{"compound": "bare ruthenium(0001) versus amorphous Al₂O₃, OH coverage 7.2 nm⁻²", "system": "initial uptake of dicarbonyl(cyclopentadienyl)(ethyl)ruthenium with no inhibitor, precursor partial pressure 10 Pa", "method": "transition-state theory on r2SCAN+rVV10 (no better than guessing on published processes)", "remark": "this method missed its lab check on sticking probabilities; first steps on ideal surfaces, not a film's selectivity; one patch of a glass that a learned potential made; the slab has a lower form; this approach missed its lab check on selectivity; uptake on Al2O3 may be too high; uptake on Ru(0001) may be too high", "log10 of the uptake rate on Ru(0001) over that on Al2O3 (150 °C)": 9.0, "log10 of the uptake rate on Ru(0001) over that on Al2O3 (250 °C)": 8.4, "log10 of the uptake rate on Ru(0001) over that on Al2O3 (350 °C)": 8.0}